DFT results

When LiBeAs (P4/nmm) is calculated with r²SCAN, the calculated direct gap Eg^dir is 1.76 eV.
When HoOsGeH (P4/nmm) is calculated with HSE06, the ρ_calc is 11.95 g/cm3 and the energy above the lowest-energy combination of other phases is 32 meV per atom.
When Mg2SnF6 (C2/c) is calculated with HSE06, the calculated band gap is 4.52 eV.
When calcium scandate (CaSc2O4) (Pnma) is calculated with HSE06, the frequency of the most intense IR-active phonon with the HSE06 hybrid functional is 302 cm-1, the band strength A of the most intense infrared absorption with the HSE06 hybrid functional is 2059 km/mol per formula unit, the HSE06 total integrated infrared absorption intensity per unit volume is 82.73 km/mol per Å³, the HSE06-calculated ratio of the strongest infrared line's strength to the summed strength of all lines is 30 % and the HSE06 maximum zone-center phonon frequency without the non-analytical term correction is 699 cm-1.
We ran r²SCAN on Zr11Sn (P63/mmc) (no spin) and found that its V/N is 23.1 A^3/atom.
We ran r²SCAN on the (210) surface of Cd4BeTe5 (I-4) and found that its ionisation energy is 5.53 eV.
When CoNi12Ge3 (P4/mmm) is calculated with LDA, the modulus of elasticity in shear is 103 GPa and the elastic modulus (E) is 270 GPa.
We ran r2SCAN+rVV10 on a neutral Te vacancy in Ga2Te5 (I4/m) and found that its change in net magnetic moment per vacancy is 0.64 μ_B.
When the (10-17) ordered KBr0.2Cl0.8 surface (R-3m) is calculated with r²SCAN, the surface energy γ is 0.20 J/m².
When AcZnGa3 (I4mm) is calculated with r2SCAN+rVV10, the V/N is 20.7 A^3/atom.
When the S_i defect in CoGa2Al6 (P-62m) is calculated with r²SCAN, the binding energy Eb of one inserted S atom is 0.34 eV, the relaxation volume of one S interstitial is 26.1 Å3 and the change in total magnetic moment of the cell on adding one S atom is 0.00 μ_B.
When the (10-14) calcite-type indium borate surface is calculated with HSE06, as a correction to r2SCAN+rVV10, the E_vac − E_VBM (HSE06) is 8.45 eV and the electron affinity (EA) from the HSE06 hybrid functional is 3.66 eV.
We ran HSE06 on BiGaTe (Pnma) and found that its calculated direct gap Eg^dir is 1.04 eV and its calculated band gap including spin-orbit coupling is 0.39 eV.
We ran r2SCANh on MgHg8Zn7O16 (R-3m) and found that its V/N is 13.4 A^3/atom.
We ran r²SCAN on Zr3Ti2Ge3 (P63/mcm) and found that its incompressibility is 134 GPa.
When a (11-20)-oriented surface of ungemachite (K3Na8Fe(NO3)2(SO4)6·6H2O) is calculated with r2SCAN+U+rVV10 (remark: may be polar), the surface energy γ is 0.52 J/m².
We ran HSE06 on brookite (titanium dioxide) and found that its calculated direct gap Eg^dir is 3.91 eV, its ρ_calc is 4.16 g/cm3 and its energy above the lowest-energy combination of other phases is 17 meV per atom. When it is measured, the band gap is 3.2 eV (brookite) and the density is 4133 kg/m³ (brookite, theoretical (X-ray) density).
When MnNiRhSn (F-43m) is calculated with r²SCAN, the E_form is -0.37 eV per atom.
We ran r2SCAN+rVV10 on Li4CaMg8 (I4/mmm) and found that its modulus of elasticity in shear is 16 GPa and its elastic modulus (E) is 40 GPa.
We ran r²SCAN on the (001) Sr10Bi4O3 surface (I4/mmm) and found that its surface energy γ is 0.15 J/m².
We ran HSE06 on Ca3In2Ge3O12 (Ia-3d) and found that its calculated band gap is 4.62 eV.
We ran HSE06 on MgAl2Si2 (P-3m1) and found that its calculated band gap is 0.00 eV.
When Rh3Te2 (Cmcm) is calculated with r2SCAN+rVV10, the ρ_calc is 10.51 g/cm3, the energy above the lowest-energy combination of other phases is 30 meV per atom, the cohesive energy is 4.79 eV per atom and the N(EF) is 0.61 per eV per atom.
We ran r2SCAN+U on SrMn2(PO4)2 (P-1) and found that its E_form is -2.71 eV per atom.
When YAlS3 (Ama2) is calculated with r2SCAN+rVV10, the V/N is 25.3 A^3/atom.
We ran r2SCAN+rVV10 on the (010) surface of NiGeSb (P21/c) (no spin) and found that its surface energy γ is 1.14 J/m².
When Li2PbGeS4 (I-42m) is calculated with optB86b-vdW, the ρ_calc is 4.22 g/cm3 and the energy above the lowest-energy combination of other phases is -17 meV per atom. Measurements on it find a density of 4.244 g/cm³ (tetragonal, 173 K, calculated from X-ray cell).
When Cs4AuCl (P2/m) is calculated with r2SCAN+rVV10, the incompressibility is 5 GPa.
When GdTl2 (Cmmm) is calculated with r²SCAN, the total magnetic moment per atom is 0.00 Bohr magnetons per atom.
When the (112) surface of AuSi (Imma) (slab: large) is calculated with RPBE, the CO adsorption energy (RPBE) is -0.46 eV.
When benitoite-type BaSi4O9 is calculated with an optimally tuned hybrid with spin-orbit coupling, the calculated band gap is 8.04 eV.
We ran HSE06 on La3YO6 (Ia-3) and found that its low-frequency dielectric constant is 16.1.